First-principles data

r²SCAN gives rhombohedral Li₂CuGe₂ (space group R3̄m) a net magnetization of 0.00 μB per atom.
r²SCAN gives AgCuCdSiSe4 (space group Pc) an enthalpy of formation of -0.46 eV/atom.
r2SCAN+rVV10 predicts that tetragonal ordered Mg₀.₅Hg₀.₅SnP₂ (space group I4̄) has an enthalpy of formation of -0.20 eV/atom.
r2SCAN+rVV10 gives the (100) surface of AgSbS (space group Pnma) a valence band maximum below the vacuum level of 4.83 eV.
r2SCAN+rVV10 gives orthorhombic NaBa₂O (space group Cmme) a shear modulus G of 5 GPa and a Young's modulus (Y) of 14 GPa.
r2SCAN+rVV10 predicts that triclinic Ag₄Hg₃Sn₂Se₉ (space group P1) has an atomic volume of 26.9 Å³/atom.
HSE06 predicts that monoclinic Mg₁₀TiSnO₈(BO₃)₄ (space group C2/m) has a theoretical E_g (with SOC) of 5.29 eV, a mass per unit volume of 3.69 g/cm3 and a ΔE vs. competing phases of -3 meV per atom.
r²SCAN predicts that hexagonal Sc₃Bi₂Te (space group P6₃/mmc) has a surface energy weighted by Wulff facet area fractions of 0.70 J/m², a Wulff area ratio A_{hkl}/A_total for the dominant form of 52 %, a flatness of the Wulff polyhedron of 1, an elongation of the equilibrium crystal habit of 1.28, an equilibrium crystal shape (ECS) sphericity Ψ of 0.93 and an energy of formation of a 5 nm nanocrystal of -0.863 eV/atom.